Calculated properties

Ti2GaSi (space group Pmc21), (010) face, 5.1 Å thick layer
functional: DFT-PBE
theoretical band gap: 0.00 eV

B11 ZrAg (space group P4/nmm), (110) face, 9.7 Å thick layer
functional: rev-vdW-DF2
theoretical band gap: 0.00 eV